{"formula": "RbCuPuTe2Se", "sg": "P21/m", "xc": "r²SCAN+rVV10", "mean Bader effective charge Q_B of Rb [e]": 0.80, "mean Bader effective charge Q_B of Cu [e]": 0.21, "mean Bader effective charge Q_B of Pu [e]": 1.69, "mean Bader effective charge Q_B of Te [e]": -0.79, "mean Bader effective charge Q_B of Se [e]": -1.13}
{"formula": "La2Pd4GaAs3", "sg": "No. 115", "xc": "r2SCAN", "mean Bader effective charge Q_B of La [e]": 1.63, "mean Bader effective charge Q_B of Pd [e]": -0.54, "mean Bader effective charge Q_B of Ga [e]": 0.26, "mean Bader effective charge Q_B of As [e]": -0.46}
{"formula": "RbK4Np3O12", "sg": "No. 139", "xc": "r²SCAN+U", "mean Bader effective charge Q_B of Rb [e]": 0.87, "mean Bader effective charge Q_B of K [e]": 0.88, "mean Bader effective charge Q_B of Np [e]": 2.87, "mean Bader effective charge Q_B of O [e]": -1.08}
{"formula": "Y2Re3Al", "sg": "No. 194", "xc": "r2SCAN", "mean Bader effective charge Q_B of Y [e]": 1.55, "mean Bader effective charge Q_B of Re [e]": -1.44, "mean Bader effective charge Q_B of Al [e]": 1.20}
{"formula": "Rb8Zr6GeBr20", "sg": "Fm-3m", "xc": "r²SCAN+rVV10", "mean Bader effective charge Q_B of Rb [e]": 0.85, "mean Bader effective charge Q_B of Zr [e]": 1.74, "mean Bader effective charge Q_B of Ge [e]": -2.29, "mean Bader effective charge Q_B of Br [e]": -0.75}
{"formula": "W2Co21B6", "sg": "No. 225", "xc": "r2SCAN", "mean Bader effective charge Q_B of W [e]": 0.83, "mean Bader effective charge Q_B of Co [e]": 0.05, "mean Bader effective charge Q_B of B [e]": -0.45}
{"formula": "YMg3Sn6", "sg": "No. 11", "xc": "r2SCAN", "mean Bader effective charge Q_B of Y [e]": 1.53, "mean Bader effective charge Q_B of Mg [e]": 1.47, "mean Bader effective charge Q_B of Sn [e]": -0.99}
{"formula": "Sr4P2Se", "sg": "No. 227", "xc": "r²SCAN+rVV10", "mean Bader effective charge Q_B of Sr [e]": 1.44, "mean Bader effective charge Q_B of P [e]": -2.09, "mean Bader effective charge Q_B of Se [e]": -1.57}
{"formula": "KNaN", "sg": "C2/m", "xc": "r²SCAN+rVV10", "mean Bader effective charge Q_B of K [e]": 0.75, "mean Bader effective charge Q_B of Na [e]": -0.17, "mean Bader effective charge Q_B of N [e]": -0.57}
{"formula": "strontium", "sg": "No. 225", "xc": "r2SCAN", "mean Bader effective charge Q_B of Sr [e]": 0.00}
{"formula": "La3Au4Si4", "sg": "No. 71", "xc": "r2SCAN", "mean Bader effective charge Q_B of La [e]": 1.56, "mean Bader effective charge Q_B of Au [e]": -0.84, "mean Bader effective charge Q_B of Si [e]": -0.33}
{"formula": "Sc2IrO6", "sg": "No. 136", "xc": "r2SCAN", "mean Bader effective charge Q_B of Sc [e]": 2.13, "mean Bader effective charge Q_B of Ir [e]": 2.36, "mean Bader effective charge Q_B of O [e]": -1.10}